Computed values

- diffusion of the interstitial O in bulk NiAl: r2SCAN (remark: this method missed its lab check) Em 0.06 eV
- AlAs, interstitial In diffusion, path: the lowest for long-range travel, charge +1: r2SCAN (remark: not checked against measurements) migration energy 0.63 eV
- TiSi2 in Fddd, Co migration by the vacancy mechanism, starting from Co on Si's site and a vacancy of Si, whose lowest pair has Co moved to Ti's site, axes a < b < c: optB86b-vdW on r²SCAN geometries (remark: not checked against measurements; an upper bound; activation energies built on it missed their lab check) migration energy along [1-10] 1.03 eV, upper bound on the migration barrier for three-dimensional diffusion 1.12 eV, E_saddle,max (solute hops) − E_min (solute–vacancy pair) 0.84 eV
- diffusion of the pair of substitutional Ru and a vacancy on Al sites along the Σ5 (310)[001] symmetric tilt grain boundary in CsCl-type RhAl: RPBE (remark: not checked against measurements; not relaxed in its magnetic state) migration barrier along [001] 0.68 eV
- Mo3Si in No. 223, Au diffusion by exchange with a vacancy, on Mo's site, paired with a vacancy of Mo: r2SCAN (remark: not checked against measurements; an upper bound; activation energies built on it missed their lab check) migration energy along [010] 3.32 eV, upper bound on the migration barrier for three-dimensional diffusion 3.67 eV, E_saddle,max (solute hops) − E_min (solute–vacancy pair) 1.74 eV
- TaN in No. 187, K diffusion by exchange with a vacancy, on Ta's site, paired with a vacancy of Ta: r2SCAN (remark: not checked against measurements; a structure wasn't relaxed in its final electronic state; activation energies built on it missed their lab check) Em in the (001) plane 3.96 eV, upper bound on the migration barrier for three-dimensional diffusion 4.31 eV, E_saddle,max (solute hops) − E_min (solute–vacancy pair) 0.28 eV
- diffusion of the pair of substitutional Ag and a vacancy on Si sites along the (112)[1-10] symmetric tilt grain boundary in C11b WSi2: RPBE (remark: not checked against measurements; may depend on the cell's width) migration barrier along [1-10] 2.10 eV, lowest-direction migration energy relative to bulk 1.38 eV, migration barrier in the easiest direction minus the bulk's, plus the segregation energy -0.94 eV
- WC in P-6m2, Sb migration by the vacancy mechanism, on C's site, paired with a vacancy of C: PBEsol on r²SCAN geometries (remark: not checked against measurements; activation energies built on it missed their lab check) Em in the (001) plane 3.98 eV, upper bound on the migration barrier for three-dimensional diffusion 5.77 eV, E_saddle,max (solute hops) − E_min (solute–vacancy pair) 3.98 eV
- Ni3Si in No. 221, interstitial Ag diffusion: r2SCAN (remark: not checked against measurements) Em (3D) 1.72 eV, solution energy at the highest saddle point, relative to bulk Ag 7.00 eV